| formula | case | functional | remark | result |
|---|---|---|---|---|
| polar orthorhombic (Pca21) ZrO2 with Sc on 6.25% of the cation sites and compensating vacancies on 1.56% of the O sites | (111) film at +1% biaxial strain, one quasi-random Zr30Sc2O63 cell | r2SCAN+rVV10 | not checked against measurements | computed bandgap energy (counting any defect levels) 3.82 eV |
| a 4-layer stack of MoSe2 in AbA CaC AcA CbC stacking | sites lettered from the bottom, anions in capitals | HSE06 on r2SCAN+rVV10 geometries | not checked against measurements | computed bandgap energy 1.54 eV |
| Mg/Si co-doped zinc-blende GaN (8.33% Mg and 8.33% Si, as fractions of cation sites) | stress-free, Ga40Mg4Si4N48 SQS supercell, one configuration | HSE06 on r2SCAN+rVV10 geometries | this method missed its lab check | computed bandgap energy (counting any defect levels) 3.01 eV |
| zinc- and titanium-codoped wurtzite GaN, with 8.33% and 8.33% of cation sites occupied, respectively | (0001) film, equibiaxial strain -2%, one SQS realization, cell contents Ga40Zn4Ti4N48 | HSE06 on r2SCAN+rVV10 geometries | this method missed its lab check | computed bandgap energy (counting any defect levels) 2.65 eV |
| polar Pca2₁ Hf0.5Zr0.5O2 containing Er on 18.8% of cation sites together with compensating O-site vacancies on 4.69% of O sites | stress-free, Hf13Zr13Er6O61 SQS supercell, one configuration | HSE06 on r2SCAN+rVV10 geometries | not checked against measurements; the polar phase is strongly distorted; a more distorted form of the stress-free polar phase is lower; 4f levels left out | computed bandgap energy (counting any defect levels) 5.37 eV |
| polar Pca2₁ Hf0.5Zr0.5O2 containing Ca on 3.12% of cation sites together with compensating O-site vacancies on 1.56% of O sites | lattice-matched to the polar phase's (111) plane under 0% biaxial strain, own minimum-energy orientation, cation disorder from a single Zr16Hf15CaO63 SQS | r2SCAN+rVV10 | not checked against measurements | computed bandgap energy (counting any defect levels) 3.96 eV |
| polar o-HfO2 with 6.25% of the cations replaced by Si | film orientation (001), biaxial strain -3%, one Hf30Si2O64 SQS, switching path: uniform, via tetragonal | HSE06 on r2SCAN+rVV10 geometries | the tetragonal structure is distorted | computed bandgap energy (at the transition state) 5.88 eV |
| tetragonal Hf0.5Zr0.5O2 (P42/nmc) | lattice-matched to the polar phase's (111) plane under 0% biaxial strain, own minimum-energy orientation, cation disorder from a single Hf16Zr16O64 SQS | HSE06 on r2SCAN+rVV10 geometries | not checked against measurements | computed bandgap energy 5.95 eV |